DFT results

We ran optB88-vdW//rev-vdW-DF2 on the reaction Ru(CH2CHCH2)2(cod)* + O* → Ru(cyclo[CCH2CH2CHCHCH2CH2CH])(CH2CHCH2)2* + OH* on Ru(0001) precovered with 7.5 O per nm² (1.59 nm² cell, cod: 1,5-cyclooctadiene) (remark: the same calculation in rev-vdW-DF2 missed its lab check on clean surfaces' barriers; the barrier may be too high, as the path starts above the reactants' lowest state; the clean surface's cell may differ in width) and found that its ΔEa,app (covered − clean), with gas-phase reference states is 1.12 eV.

We ran optB88-vdW//rev-vdW-DF2 on the dissociation of adsorbed CH3OH into adsorbed CH2OH and H on CH2CHCH2-precovered Ir(111) (2.9 CH2CHCH2 per nm²) (1.03 nm² cell) (remark: the same calculation in rev-vdW-DF2 missed its lab check on clean surfaces' barriers; it binds differently on the clean surface) and found that its ΔEa,app (covered − clean), with gas-phase reference states is 0.31 eV.

We ran optB88-vdW//rev-vdW-DF2 on the reaction Mo(C6H6)2* → Mo(cyclo[CCHCHCHCHCH])(C6H6)* + H* on Mo(321) precovered with 10.8 O per nm² (1.67 nm² cell) (remark: the same calculation in rev-vdW-DF2 missed its lab check on clean surfaces' barriers; the clean surface was searched harder than the layer; it binds differently on the clean surface) and found that its ΔEa,app (covered − clean), with gas-phase reference states is 3.59 eV.

We ran optB88-vdW//rev-vdW-DF2 on I loss from SiH2I2* to give SiH2I* and I* on the Si-terminated (110) facet of Mo3Si already carrying 7.4 Br adatoms per nm² (1.35 nm² cell) (remark: the same calculation in rev-vdW-DF2 missed its lab check on clean surfaces' barriers; the layer rearranges into a higher form than its reference, and a lower one may exist; it binds differently on the clean surface) and found that its ΔEa,app (covered − clean), with gas-phase reference states is 2.83 eV.

When the reaction (CH3)3CNH2* → CH3C(CH2)(CH3)NH2* + H* on Rh(111) precovered with 1.9 (MeCp) per nm² (1.57 nm² cell) is calculated with rev-vdW-DF2 (remark: this method missed its lab check on clean surfaces' barriers; the clean surface's cell may differ in width), the ΔEa,app (covered − clean), with gas-phase reference states is 0.38 eV.

We ran r2SCAN+rVV10//rev-vdW-DF2 on the reaction AlI3* → AlI2* + I* on Al/Sc-terminated Al3Sc(111) precovered with 2.5 (MeCp) per nm² (2.03 nm² cell) (remark: the same calculation in rev-vdW-DF2 missed its lab check on clean surfaces' barriers; the surface itself rearranges; may include a further rebuilding of the surface; the clean surface's cell may differ in width) and found that its ΔEa,app (covered − clean), with gas-phase reference states is 0.77 eV.

We ran r2SCAN+rVV10//rev-vdW-DF2 on the reaction Co(CH2CHCH2)(CO)3* → Co(CH2CHCH2)(CO)2* + CO* on Co/Si-terminated CoSi(100) precovered with 15.4 H per nm² (1.56 nm² cell) (remark: the same calculation in rev-vdW-DF2 missed its lab check on clean surfaces' barriers; the slab's lower magnetic state isn't used; the clean surface's value is doubtful) and found that its ΔEa,app (covered − clean), with gas-phase reference states is 1.44 eV.

When decomposition of Ni(CH2CHCH2)2* to Ni(CH2CHCH2)(CH2CHCH)* + H* on Ni/Si-terminated NiSi(111) preloaded with 2.6 H/nm² (1.16 nm² cell) is calculated with RPBE//rev-vdW-DF2 (remark: the layer rearranges into a higher form than its reference, and a lower one may exist; it binds differently on the clean surface), the ΔEa,app (covered − clean), with gas-phase reference states is 0.90 eV.

We ran rev-vdW-DF2 on the reaction SiH4* + Br* → SiH3* + HBr* on Si-terminated NbSi2(10-12) precovered with 6.5 Br per nm² (1.53 nm² cell) (remark: this method missed its lab check on clean surfaces' barriers; the barrier may be too high, as the path starts above the reactants' lowest state; the surface itself rearranges; the layer rearranges into a higher form than its reference, and a lower one may exist; it binds differently on the clean surface; the clean surface's value is doubtful) and found that its ΔEa,app (covered − clean), with gas-phase reference states is 1.73 eV.